First-principles data

Experiment gives GaAs0.75Sb0.25 (alloy, F-43m) a band gap of 1.08 eV (film, 300 K, photoemission). DFT (LDA) predicts that Ga4SbAs3 (space group P-43m) (remark: doubtful: so small a gap may close between the k-points) has a computed band gap of 0.03 eV.
DFT (PBEsol) predicts that thorite (ThSiO₄) has a mean electron mass of 1.06 electron masses.
PBE0@PBE gives a sheet of ordered Hf₀.₅Zr₀.₅S₃ (space group Pm, #6) (1 layer) (remark: doubtful) an ionization potential of 6.89 eV.
In the lab, undoped SiC (4H, P63mc) shows a band gap of 3.26 eV (300 K). DFT (PBE) predicts that a neutral Li interstitial in SiC (space group I-4m2) (under +1% of biaxial strain in the (001) plane, 32-atom cell) has a computed widest gap near the Fermi level of 1.139 eV and a computed gap between filled and empty levels of 0.000 eV.
DFT (PBEsol) gives the point defect Mn_Ta in Ta₂NbC₃ (space group P3̄m1, #164) (1 in 8) a lattice constant a of 3.126 Å, a lattice constant c of 7.672 Å, a mean distance from the doped site to its 6 nearest neighbours of 2.165 Å and a change in volume per atom of -1.442 %.
PW91+SOC gives a (110) slab of SnSi₂ (space group I4/mmm, #139) (11.8 Å film) a work function of 4.19 eV.
DFT (PBE) gives a (101̄0) slab of CuAl₃ (space group P3̄m1, #164) (9.6 Å film) (remark: doubtful: it includes the strain energy of another functional's geometry) a surface energy of 0.63 J/m².
Experiment gives undoped KIO3 (P1) an optical gap of 4.02 eV (single crystal, 298 K, optical absorption edge). PBE0 gives the point defect Si_I (site 4 of 4) in triclinic KIO₃ (12.5% Si) a computed widest gap near the Fermi level of 3.732 eV, a computed gap between filled and empty levels of 1.180 eV, a net spin moment of the cell of 1 μB and a largest spin moment on one atom of 0.167 μB.
DFT (PBE) predicts that ScIn₂Al₃N₆ (space group Cm, #8) has a mean electronic relative permittivity of 5.984 and a long-wavelength refractive index (mean over directions) of 2.446.
SevenNet-l3i5+D3(BJ) (machine-learned potential) gives a sheet of ScSbSe₂Te (space group R3m, #160) (1 layer) an energy of formation of -0.75 eV per atom.
DFT (PBE) predicts that Pb6S3Se2Te (space group C2/m) (remark: doubtful: it includes the strain energy of another functional's geometry) has an energy of formation of -0.50 eV per atom.
DFT (PBEsol) predicts that a (001) slab of Pb₃SSe₂ (space group Immm, #71) (19.2 Å film) has an ionization potential of 4.47 eV.